Simulation summary

When CaZn2O3 (P63mc) is calculated with PET-MAD-S 1.6 (machine-learned potential), the C44 is 8.37 GPa, the Poisson's ratio νH in the Hill approximation is 0.422, the longitudinal sound speed in the polycrystalline material is 5.560 km/s, the vt (polycrystal) is 2.043 km/s and the θD from elastic constants is 289.6 K.
When Ca₂Cl₂S (No. 164) is calculated with PET-OMAD-S+D3(BJ) (machine-learned potential), the C44 is 15.24 GPa and the Poisson's ratio νH in the Hill approximation is 0.258.
When HgNa₂Te (No. 225) is calculated with DFT-PBEsol, the C44 is 13.85 GPa, the Poisson's ratio νH in the Hill approximation is 0.236, the longitudinal sound speed in the polycrystalline material is 2.766 km/s, the vt (polycrystal) is 1.625 km/s and the θD from elastic constants is 180.0 K.
We ran PET-OMat-S (machine-learned potential) on V3Fe5 (R32) and found that its C44 is 87.67 GPa, its Poisson's ratio νH in the Hill approximation is 0.291, its longitudinal sound speed in the polycrystalline material is 6.030 km/s, its vt (polycrystal) is 3.275 km/s and its θD from elastic constants is 477.7 K.
We ran MACE-MPA-0 (machine-learned potential) on Cd₃Pd₂ (No. 164) and found that its C44 is 19.69 GPa, its Poisson's ratio νH in the Hill approximation is 0.360, its longitudinal sound speed in the polycrystalline material is 3.344 km/s, its vt (polycrystal) is 1.563 km/s and its θD from elastic constants is 191.0 K.
When HfO₄Zr (No. 88) is calculated with DFT-r2SCAN, the C44 is 24.55 GPa, the highest Γ-point phonon frequency of the simulation cell is 718.7 cm⁻¹ and the Poisson's ratio νH in the Hill approximation is 0.344.
We ran DFT-r2SCAN on Be₂Bi₂LiNa (No. 164) (remark: doubtful: the cell is unstable against strain in DFT) and found that its C44 is 6.23 GPa and its Poisson's ratio νH in the Hill approximation is 0.296.
When LiMgP (No. 166) is calculated with PET-OMAD-S+D3(BJ) (machine-learned potential), the C44 is 38.11 GPa, the Poisson's ratio νH in the Hill approximation is 0.213, the longitudinal sound speed in the polycrystalline material is 7.464 km/s, the vt (polycrystal) is 4.508 km/s and the θD from elastic constants is 576.4 K.
We ran DFT-PBEsol on AuCuGa (No. 156) and found that its C44 is 7.41 GPa, its ħω_p (directional average) is 7.278 eV, its unscreened plasma energy in the basal plane is 7.696 eV, its ωp ∥ c is 6.358 eV, its ρ0λ averaged over transport directions is 9.836 10⁻¹⁶ Ω m² and its resistivity–mean free path product in the basal plane is 9.429 10⁻¹⁶ Ω m².
When AlGa₂Ta (No. 119) is calculated with SevenNet-l3i5 (machine-learned potential), the C44 is 41.95 GPa, the Poisson's ratio νH in the Hill approximation is 0.374, the longitudinal sound speed in the polycrystalline material is 4.387 km/s, the vt (polycrystal) is 1.967 km/s and the θD from elastic constants is 262.1 K.
We ran EAM (force field) on MgWPd6 (P4/mmm) and found that its C44 is 51.43 GPa, its Poisson's ratio νH in the Hill approximation is 0.391, its longitudinal sound speed in the polycrystalline material is 3.986 km/s, its vt (polycrystal) is 1.686 km/s and its θD from elastic constants is 224.8 K.
When CrHf₂Pd (No. 225) is calculated with DFT-r2SCAN, the C44 is 51.45 GPa, the Poisson's ratio νH in the Hill approximation is 0.332, the longitudinal sound speed in the polycrystalline material is 4.391 km/s, the vt (polycrystal) is 2.200 km/s and the θD from elastic constants is 285.6 K.
We ran SevenNet-0 (machine-learned potential) on HfP₂Sc (No. 123) and found that its C44 is 32.73 GPa, its Poisson's ratio νH in the Hill approximation is 0.312, its longitudinal sound speed in the polycrystalline material is 5.516 km/s, its vt (polycrystal) is 2.882 km/s and its θD from elastic constants is 364.5 K.
When AlNbRhRu (No. 119) is calculated with SevenNet-l3i5 (machine-learned potential), the C44 is 90.87 GPa, the Poisson's ratio νH in the Hill approximation is 0.397, the longitudinal sound speed in the polycrystalline material is 5.699 km/s, the vt (polycrystal) is 2.351 km/s and the θD from elastic constants is 320.6 K.
When HgMg₂O₆Zn₃ (No. 156) is calculated with SevenNet-l3i5 (machine-learned potential), the C44 is 27.62 GPa, the Poisson's ratio νH in the Hill approximation is 0.358, the longitudinal sound speed in the polycrystalline material is 5.272 km/s, the vt (polycrystal) is 2.481 km/s and the θD from elastic constants is 351.5 K.
When SrLi2Al3 (P6/mmm) is calculated with PET-MAD-S 1.6 (machine-learned potential), the C44 is 37.90 GPa, the Poisson's ratio νH in the Hill approximation is 0.177, the longitudinal sound speed in the polycrystalline material is 5.895 km/s, the vt (polycrystal) is 3.694 km/s and the θD from elastic constants is 440.7 K.